Simulation summary

With PBEsol, we obtain for a single molybdenum adatom at a close-packed step of V(110) (remark: the adatom is metastable, as it's lower once it enters or rearranges the surface) a distance to the nearest V atom (at the step's foot) of 2.29 Å, a Bader charge (at the step's foot) of -0.64 e and a magnitude of its Hirshfeld spin moment (at the step's foot) of 0.00 μB.